DFT results

We ran PET-OMAD-S (machine-learned potential) on a (110)-oriented surface of Pb3S2Se (space group I4/mmm) (6.1 Å slab) and found that its surface formation energy is 0.17 J m⁻². When a neutral S interstitial in TiS (space group P63/mmc) (36-atom cell, S-rich) is calculated with PET-MAD-S 1.6 (machine-learned potential), the defect formation energy is 2.44 eV.